Computed values

crystal	space group	method	electrons per atom (filled shells, Sn 5s)	band centre from the Fermi level (filled shells, Sn 5s) [eV]	electrons per atom (filled shells, Sn 5p)	band centre from the Fermi level (filled shells, Sn 5p) [eV]	electrons per atom (filled shells, Ge 4s)	band centre from the Fermi level (filled shells, Ge 4s) [eV]
Ca$_4$Sn$_5$Ge$_2$	P2/m	DFT-r2SCAN	1.6	-7.13	3.1	-2.51	1.5	-8.78